YPt<sub>4</sub>Ge (yttrium platinum germanide), thin (001)-oriented layer, thickness ≈ 14 Å, indices referred to the ordered cell, Lu substituted for the outermost Y
functional: MVS
work function: 4.04 eV

Mg2Zr2Zn, (001) film, about 10 Å thick (on the ordered crystal's own axes), with Hg for the outermost Mg
functional: optB88-vdW
work function: 4.24 eV

ordered Hf<sub>0.5</sub>Ti<sub>0.5</sub>Ni, thin (11-20)-oriented layer, thickness ≈ 8 Å, indices referred to the ordered cell, Pd substituted for the outermost Ni
functional: HSE06
work function: 4.09 eV

Cu-Al compound Cu<sub>2</sub>Al (P-3m1, #164), (10-10) face, thickness t = 3.6 Å
functional: r2SCAN
work function: 3.95 eV

Sc-Hf-Cu compound Sc<sub>3</sub>HfCu<sub>2</sub> (P4mm, #99), (1 1 0) face, thickness t = 9.0 Å
functional: HSE06
remark: doubtful
work function: 3.38 eV

Zr-Ga compound Zr<sub>2</sub>Ga (P6<sub>3</sub>/mmc, #194), (10-10) face, thickness t = 8.3 Å
functional: r2SCAN
work function: 3.76 eV

Hf<sub>2</sub>ZrPbS<sub>4</sub>Te<sub>4</sub>, 2D sheet
functional: WC
work function: 5.64 eV

Ti<sub>2</sub>CAs (11-20) surface (R-3m, #166), thickness t = 9.5 Å
functional: LDA
work function: 4.36 eV

SrMnGe (strontium manganese germanide) (P4/nmm, #129), (1 0 0) face, thickness t = 7.9 Å
functional: HSE06
remark: doubtful
work function: 2.86 eV

Cr-Ru compound CrRu<sub>3</sub> (P6<sub>3</sub>/mmc, #194), (0001) face, thickness t = 8.4 Å
functional: WC
work function: 4.68 eV

NiAuIn4 (P4/mmm), (101) surface, 7.3 Å film
functional: PBEsol
work function: 4.18 eV

Mn<sub>2</sub>Ag<sub>2</sub>AsS<sub>6</sub> (1 1 0) surface (C2/m, #12), thickness t = 10.1 Å
functional: LDA
remark: not the ground state
work function: 4.93 eV